Zr5SiSb3 (P63/mcm): theory against experiment

### Lattice constant a
| source | value | notes |
|---|---|---|
| DFT (LDA) | 8.497 Å | calculated |
| lab | 8.569 Å | Mn5Si3 type, Si-filled |

### Lattice constant c
| source | value | notes |
|---|---|---|
| DFT (LDA) | 5.735 Å | calculated |
| lab | 5.793 Å | Mn5Si3 type, Si-filled |